SnNi2Ti2 (space group P42/mnm), (110) surface, spin-restricted by r2SCAN => surface energy 1.97 J m-2
Mo2WO6 (space group P321) by r2SCAN+U (remark: without scattering by spins) => lattice thermal conductivity along the a axis at room temperature from the Boltzmann transport equation with r2SCAN+U 19.26 W/(m·K), b-axis κ_L at room temperature from the phonon BTE with r2SCAN+U 19.26 W/(m·K), κ_L along c at room temperature (r2SCAN+U, phonon BTE) 17.13 W/(m·K), lattice thermal conductivity along the most conductive direction at room temperature (BTE, r2SCAN+U) 19.26 W/(m·K), directionally averaged isotopically pure lattice thermal conductivity κ_lat at room temperature from the Boltzmann transport equation with r²SCAN+U 18.98 W/(m·K)
Be3Al2GeSe4 (space group C2), (20-1) surface by r2SCAN+rVV10 => VBM depth below vacuum 5.51 eV
MgTe9 (space group C2) by HSE06 => calculated band gap 0.72 eV